Simulation summary

CsReCl<sub>4</sub> (cesium rhenium chloride) (C2/c, no. 15); HSE06; calculated band gap: 3.01 eV